Computed values

r2SCAN run on SrNiCuSi (P-6m2, #187) finished: ΔHf = -0.41 eV per atom
PBEsol run on Co4AlIn2Ge (Pmmm, #47) finished: ΔHf = -0.06 eV per atom
vdW-DF3-opt2 run on HfTa3Ti6Ir2 (R3m, #160) finished: DOS within ~0.4 eV of EF = 0.922 states/eV per atom, mixing energy relative to Ta2Ti3Ir and Hf2Ti3Ir in the R-3m structure = 1.094 meV atom⁻¹
r2SCAN run on ordered Cd0.5Zn0.5O (P3m1, #156) (remark: doubtful: the gap is so narrow that the bands may be crossed or inverted) finished: calculated energy band gap = 0.04 eV
HSE12s run on L12 MnPt3, (111) plane strained biaxially by +2% finished: minimum optical phonon frequency ω_min at the Γ point (imaginary modes negative) = 109.5 cm⁻¹
HSE06 run on B2 CoFe (Pm-3m, #221), (110) plane strained biaxially by +2.4% (remark: without LO-TO splitting) finished: highest-frequency Γ mode without LO–TO splitting = 275 cm⁻¹
r2SCAN run on Ta2GaB (P63/mmc, #194) finished: average volume per atom = 14.8 Å³/atom
r2SCAN run on V4C3 (R-3m) finished: average volume per atom = 9.7 Å³/atom
PBEsol run on FeRu3Pt4 (I4/mmm, #139) (remark: not the ground state; doubtful) finished: average volume per atom = 14.0 Å³/atom
PBEsol run on Ta2AgGa5 (P4/mmm, #123) finished: incompressibility = 138 GPa
PBEsol run on Sc2S3 (scandium(III) sulfide) (R-3c, #167), (11-20) plane strained biaxially by -0.8% finished: static εr = 22.5
PBEsol run on GaAl2P3 (P3m1, #156), under uniaxial strain of +3% in the [0001] direction (remark: without LO-TO splitting) finished: highest-frequency Γ mode without LO–TO splitting = 429 cm⁻¹